DFT results

Crystal	Space group	System	Functional	ΔE_Q(Ir) [mm/s]	Electric field gradient V_zz at Ir [×10²¹ V/m²]	η of the EFG at Ir
Ca2BiIrO6	R-3	Mössbauer hyperfine parameters of 193Ir	DFT (r2SCAN)	-4.72	-30.6	0.00